compound  space group  case  functional  density of states within about 0.4 eV of the Fermi level [states/eV per atom]  spin polarisation near the Fermi level [%]  net spin moment of the cell [μB]  largest spin moment on one atom [μB]
alpha′-CoFe  -  Ir_Co, 1-in-16 replacement  optPBE-vdW  0.947  -66.12  70.49  2.744
fcc iron  Fm-3m  Co_Fe, Co doping level: 12.5%  WC  1.448  -35.43  19.45  2.591